LaYMo2N6 in P42/mnm; r²SCAN; density ρ 6.85 g/cc; energy above the convex hull of competing phases 151 meV/atom; cohesive energy (E$_{coh}$) 5.76 eV atom⁻¹; D(E$_F$) 0.18 per eV per atom
MgTa$_2$N$_4$ in Cmcm; r²SCAN; density ρ 9.45 g/cc; energy above the convex hull of competing phases 89 meV/atom; cohesive energy (E$_{coh}$) 6.46 eV atom⁻¹
Mn2RhIr in P4/mmm; r²SCAN; density ρ 12.40 g/cc; energy above the convex hull of competing phases 6 meV/atom; cohesive energy (E$_{coh}$) 5.20 eV atom⁻¹; D(E$_F$) 0.65 per eV per atom
SrCoMnN$_2$ in P2/c; r²SCAN; density ρ 5.65 g/cc; energy above the convex hull of competing phases 143 meV/atom; cohesive energy (E$_{coh}$) 4.39 eV atom⁻¹; D(E$_F$) 0.08 per eV per atom
GeMoO4 in C2/m; r²SCAN; density ρ 6.34 g/cc; energy above the convex hull of competing phases 26 meV/atom; cohesive energy (E$_{coh}$) 5.42 eV atom⁻¹; D(E$_F$) 0.04 per eV per atom
Nd2Pd3Sb4 in Pnma; r2SCAN+rVV10; density ρ 8.72 g/cc; energy above the convex hull of competing phases 34 meV/atom; D(E$_F$) 0.41 per eV per atom
Pt2Al3Si in R3m; r²SCAN; density ρ 8.27 g/cc; energy above the convex hull of competing phases 24 meV/atom; cohesive energy (E$_{coh}$) 5.35 eV atom⁻¹; D(E$_F$) 0.37 per eV per atom
Cu$_3$InO$_6$ in C2/m; r²SCAN; density ρ 5.48 g/cc; energy above the convex hull of competing phases 141 meV/atom; cohesive energy (E$_{coh}$) 3.90 eV atom⁻¹
VMo$_2$Si$_2$ in P4/mbm; r²SCAN; density ρ 7.10 g/cc; energy above the convex hull of competing phases 137 meV/atom; cohesive energy (E$_{coh}$) 5.42 eV atom⁻¹; D(E$_F$) 0.57 per eV per atom
Te$_2$S$_5$ in P2$_1$2$_1$2$_1$; r²SCAN; density ρ 3.63 g/cc; energy above the convex hull of competing phases 60 meV/atom; cohesive energy (E$_{coh}$) 2.70 eV atom⁻¹
SrCoO$_2$F in P2$_1$/m, spin-restricted; r2SCAN+U; density ρ 4.93 g/cc
SrAg$_2$SnO$_4$ in Pc; r²SCAN; density ρ 6.71 g/cc; energy above the convex hull of competing phases 61 meV/atom; cohesive energy (E$_{coh}$) 4.31 eV atom⁻¹; D(E$_F$) 0.08 per eV per atom
SbAs$_3$ in C2/m; r2SCAN+rVV10; density ρ 5.65 g/cc; cohesive energy (E$_{coh}$) 2.96 eV atom⁻¹; D(E$_F$) 0.063 per eV per atom
ZrNbMn$_2$B$_8$ in P2/m; r²SCAN; density ρ 6.04 g/cc; energy above the convex hull of competing phases 64 meV/atom; cohesive energy (E$_{coh}$) 6.25 eV atom⁻¹; D(E$_F$) 0.29 per eV per atom
K9ZrTi8Te18 in C2; r²SCAN; density ρ 4.67 g/cc; energy above the convex hull of competing phases 21 meV/atom; cohesive energy (E$_{coh}$) 3.60 eV atom⁻¹; D(E$_F$) 0.09 per eV per atom
Co$_4$Ni$_8$Zn$_3$Ga in Pm$\bar{3}$m; r²SCAN; density ρ 8.87 g/cc; cohesive energy (E$_{coh}$) 4.04 eV atom⁻¹; D(E$_F$) 0.571 per eV per atom